Computed values

zinc-blende SiGe [F4̄3m, No. 216] (+2% uniaxial strain parallel to [111]) was studied in r²SCAN, where its hole mass (harmonic mean over directions) equals 0.156 m_e, its energy relative to the unstrained cell equals 4.567 meV/atom and its uniaxial stress, positive in tension equals 3.465 GPa.
Within GGA-PBEsol, GaLiCs₂H₄F₂ [C2/m, No. 12] (+1% uniaxial strain parallel to [001]) (remark: doubtful) is found to have a hole mass (harmonic mean over directions) of 0.928 m_e.
Within PW91, Sn₂Ge₂SSe₃ [Pm, No. 6] is found to have a hole mass (harmonic mean over directions) of 0.233 m_e.
Within PBE+D3(BJ), Sr₂OSe [R3̄m, No. 166] is found to have a hole mass (harmonic mean over directions) of 0.511 m_e.